Simulation summary

GdOSi (C2/m) by r2SCANh → volume per atom 17.8 A^3/atom